Computed values

1. C [Fd-3m], substitutional O paired with substitutional Ge (OC–GeC), charge +1, spin 1/2, about Cs symmetry, nucleus: C with 4 C at 1.53 to 1.55 Å, 2.33 Å from the atom with the most spin: PBEsol on HSE06 geometries isotropic ¹³C hyperfine coupling a 25.4 MHz, axial ¹³C hyperfine coupling b (A∥ = a + 2b) 3.53 MHz, net spin on the atom (in its Voronoi cell) 0.029 electrons
2. 4H-SiC [P63mc], Be on Si's site next to Ti on Si's site, 4H polytype, charge 0, spin 1, on the hexagonal site of Si and the quasi-cubic site of Si, about Cs symmetry, nucleus: C with 1 Be at 1.79 Å, 2 Si at 1.85 Å and 1 Ti at 2.01 Å, 3.03 Å from the atom with the most spin: DFT-HSE06 isotropic ¹³C hyperfine coupling a 20.7 MHz, axial ¹³C hyperfine coupling b (A∥ = a + 2b) 13.4 MHz, net spin on the atom (in its Voronoi cell) 0.300 electrons, net s spin on the atom (in its PAW sphere) 0.011 electrons, net p spin on the atom (in its PAW sphere) 0.167 electrons